Simulation summary

## first transition state in the aqueous cleavage of the Zn-O bond of Zn(OH)(H2O)2-OZn(OH)(H2O)2 (a cluster model of an oxide of In, Ga, Zn or Sn, such as IGZO or ITO) by oxalic acid, 3 further explicit waters, etchant at 1 mol/L, a path on which the metal first binds the new group; at this point: Zn-O forms
ωB97M-V/SMD//B3LYP-D4 results
Wiberg bond index of the forming Zn–O bond: 0.03